Simulation summary

CrSi2 in I4/mmm
functional: r2SCAN
DOS within ~0.4 eV of E_F: 0.106 states/eV per atom

zinc-blende gallium mononitride, Sn_Ga defect, 1 in every 16 substituted
functional: rSCAN
remark: doubtful: it includes the strain energy of another functional's geometry
ΔE_sub: 2.91 eV

Ni2GeSi in P21, (100) surface, 9.2 Å film
functional: PBEsol
work function Φ: 4.68 eV

Ba2BiSbO4Cl2 in Amm2, neutral V_Cl defect (21-fold site), 30-atom simulation cell, with respect to the elemental phases
functional: SevenNet-0 (machine-learned potential)
energy of formation: 3.10 eV

Ta6InSn in Pm-3
functional: PBE
lattice parameter along the a axis: 5.327 Å

NiCuAg in Cmcm
functional: PBEsol
Ag–neighbour distance averaged over the 12 closest atoms: 2.650 Å

(010) CoNiCu surface in Imm2, 9.0 Å thick layer
functional: PBEsol
DOS within ~0.2 eV of E_F: 1.284 states/eV per atom
spin polarisation near the Fermi level: -76.35 %
largest local magnetic moment (spin contribution): 1.869 Bohr magnetons

AlCu in P-6m2, Si_Al defect, 1 in every 18 substituted
functional: PBEsol
remark: doubtful
DOS within ~0.4 eV of E_F: 0.259 states/eV per atom